First-principles data

1. Li2SrTaNbO7 [P4/mmm, #123], m/n superlattice, m = 2, n = 2: SevenNet-l3i5 (machine-learned potential) bulk modulus B0 109 GPa
2. HfZrTi2Si2Ge2 [Pm], 1 + 1 superlattice: r2SCAN cell volume per atom 16.6 Å³ per atom
3. VTeSe, sheet: vdW-DF (remark: doubtful: it includes the strain energy of another functional's geometry) ΔEf -0.35 eV atom⁻¹
4. Ta2TiWC2N2 [P3m1, #156], m/n superlattice, m = 1, n = 1: PBE cell volume per atom 10.9 Å³ per atom